First-principles data

Crystal, Symmetry, Theory, Result, lab value
PdAsSe, P213, r2SCAN, ρ 7.46 g/cm^3; energy relative to competing phases -48 meV/atom; cohesive energy 3.55 eV atom⁻¹; total DOS at the Fermi energy 0.52 per eV per atom, "PdAsSe (kalungaite, Pa-3): density = 7.59 g/cm³ (calculated from X-ray cell, natural mineral)"
ordered MgTe₀.₅Se₀.₅, "P4̄m2, No. 115", r²SCAN+rVV10, formation energy per atom -1.22 eV atom⁻¹, -
Pt₉Au₅GeB₂, "P31m, No. 157", LDA, magnetization M 0.00 μ_B/atom, -
La₃₇Ga₃₆, "Immm, No. 71", r²SCAN+rVV10, mean atomic volume 28.5 Å3/atom, -
K₂CuVS₄, "Fddd, No. 70", r2SCAN, mean atomic volume 24.9 Å3/atom, -
nickel tellurite (NiTeO₃), "Pbca, No. 61", r²SCAN+U, formation energy per atom -1.17 eV atom⁻¹, -
Mg₅Pt₁₁Ge₂, "P4/mmm, No. 123", r2SCAN, energy relative to competing phases 86 meV/atom, -
Hf18Si19, Pmmn, r2SCAN, B_0 158 GPa, -